Calculated properties

PBEsol gives Mn₃ZnB₄ (Pmmm, No. 47) a net magnetization of 0.0 μB/atom.
r²SCAN predicts that Cd₂PdO₄ (P4₁22, No. 91) has a formation energy from the elements of -1.0 eV atom⁻¹.
r²SCAN gives phosphorus dissolved at low concentration in PdGe₂ (Fm3̄m, No. 225) a solution enthalpy ΔH_sol of phosphorus of 0.25 eV, a P solution enthalpy at saturation of 0.58 eV, a V(cell with one P solute) − V(pristine cell) of -1.8 Å³ and a change in heat of solution ΔH_sol on going from the elemental reference to saturation of 0.33 eV.
r²SCAN+rVV10 predicts that a (101̄7)-oriented surface of Pd₂CuAg (R3̄m, No. 166) has an E_vac − EF of 4.8 eV.
r²SCAN+rVV10 gives Na₂Cd (P6₃/mmc, No. 194) a K0 of 14 GPa.
r²SCAN predicts that L21 Fe₂TiAl has a K0 of 194 GPa.
r²SCAN+rVV10 predicts that (As₂H₄)(H₂S)₆(As₄S₄)₄ (P1, No. 1) has a ρ_calc of 2.94 g/cm^3, an energy relative to the most stable decomposition products of 28 meV per atom and a crystal binding energy relative to isolated atoms of 2.99 eV atom⁻¹.
PBEsol predicts that TiNbPt3 (I4mm) has a G-modulus of 105 GPa and a Young modulus of 275 GPa.
r²SCAN gives Nb2Se3 (P21/m) a formation energy from the elements of -1.0 eV atom⁻¹.
HSE06 gives TlGaCl₆ (P1̄, No. 2) a calculated electronic band gap of 1.6 eV.
r²SCAN+D4 gives Ge2Si5H2 (Pm) a formation energy from the elements of 0.0 eV atom⁻¹.
r²SCAN gives a (001)-oriented surface of Cu₂HgGeSeS₃ (Cm, No. 8) (remark: may be polar) a surface formation energy of 0.8 J/m².
r²SCAN predicts that InGaW6Te6 (Pm) has a mean specific surface energy of the Wulff polyhedron of 0.14 J/m², a Wulff area ratio A_{hkl}/A_total for the dominant form of 32 %, a flatness of the equilibrium crystal shape of 1.04, an elongation of the crystal's equilibrium form of 9.73, an equilibrium morphology sphericity of 0.58 and an energy of formation of a 5 nm nanocrystal of -0.016 eV atom⁻¹.
r²SCAN predicts that V3Mn5Si16 (P222) has a mean atomic volume of 12 Å³ per atom.
r²SCAN+U predicts that Mg₄Fe₇In(SO₄)₈F₈ (P1̄, No. 2) (remark: the magnetic order is undecided) has a max. atomic moment of 3.51 μ_B, a saturation magnetic polarisation Js of 0.08 T and a magnetic energy difference ΔE = E_other − EFM (lowest-energy other order) of -5 meV per magnetic atom.
r²SCAN+U predicts that Cs₈Fe₈SnSi₁₅O₄₈ (P1, No. 1) has a formation energy from the elements of -2.6 eV atom⁻¹.
LDA against the same mixture relaxed again gives NaTi₅O₄ (P3̄m1, No. 164) (compare: mixture) a ΔE_LDA vs. competing-phase mixture of 69 meV per atom.
r²SCAN gives a (011̄2)-oriented surface of LuInF₆ (R3̄, No. 148) a surface formation energy of 0.8 J/m².
r²SCAN gives Cs4SrHgF8 (P4/mbm) a ρ_calc of 4.98 g/cm^3, an energy relative to the most stable decomposition products of 11 meV per atom and a crystal binding energy relative to isolated atoms of 3.78 eV atom⁻¹.
HSE06 gives NaPrTe₂ (R3̄m, No. 166) (remark: 4f levels left out) a calculated electronic band gap of 1.7 eV.
r²SCAN+U+rVV10 predicts that Co₂(SeO₃)(TeO₃) (R3, No. 146) has a K0 of 45 GPa.
r²SCAN+U predicts that Zn₆Ni₂₃FeO₃₀ (Cm, No. 8) has a closest approach in energy of the top valence band to the next lower band around the VBM of 1.02 eV and an energy separation between the VBM and the opposite-spin valence band edge of 1 eV.
r²SCAN+rVV10 gives tantalum pentoxide (Ta₂O₅) (Cmmm, No. 65) a ρ_calc of 6.46 g/cm^3, an energy relative to the most stable decomposition products of 69 meV per atom and a crystal binding energy relative to isolated atoms of 7.48 eV atom⁻¹. When Ta2O5 (phase not stated) is measured, the density is 8.2 g/cm³ (given as specific gravity) and the cohesive energy is 7.16 eV per atom (atomization enthalpy at 298 K, from measured heats, thermochemical cycle).
an optimally tuned hybrid (PBE-based) predicts that KNdTe₂ (R3̄m, No. 166) (remark: 4f levels left out) has a calculated energy difference ΔEg between the smallest direct and fundamental band gaps using the optimally tuned (OT) hybrid of 0.85 eV, a tuned short-range Hartree–Fock exchange fraction of 37.3 % and a ⟨r²⟩ − ⟨r⟩² of the Wannier function used for tuning of 3.33 Å².
r²SCAN predicts that Re₂O₅F (P4/mmm, No. 123) has a K0 of 229 GPa.
DD-RSH-CAM with spin-orbit coupling gives Zn₂InGaAl₂Sn₂N₈ (Pc, No. 7) a calculated electronic band gap of 2.7 eV.
r²SCAN+rVV10 gives aluminum phosphide (AlP) (P4/nmm, No. 129) a ρ_calc of 2.31 g/cm^3, an energy relative to the most stable decomposition products of 355 meV per atom and a crystal binding energy relative to isolated atoms of 4.02 eV atom⁻¹. As measured, AlP (F-43m) has a cohesive energy of 4.26 eV per atom. As measured, AlP (cubic, F-43m) has a density of 2.4 g/cm³ (300 K).
r²SCAN predicts that a (112̄4)-oriented surface of BaCuGe (P6₃/mmc, No. 194) has an E_vac − EF of 3.0 eV.
r²SCAN+U predicts that NdBiO₃ (P4/nmm, No. 129) (remark: 4f moments left out) has a net magnetization of 0.0 μB/atom.
r²SCAN+rVV10 predicts that NaPtSc₆I₁₂ (R3̄, No. 148) has a ρ_calc of 5.03 g/cm^3, an energy relative to the most stable decomposition products of 6 meV per atom and a crystal binding energy relative to isolated atoms of 3.87 eV atom⁻¹.
r²SCAN+rVV10 predicts that a (100)-oriented surface of KSr₄GaAs₂Te₃ (P4₂/m, No. 84) has a surface formation energy of 0.5 J/m².
r²SCAN predicts that Be2SiC2 (P63cm) has a formation energy from the elements of -0.2 eV atom⁻¹.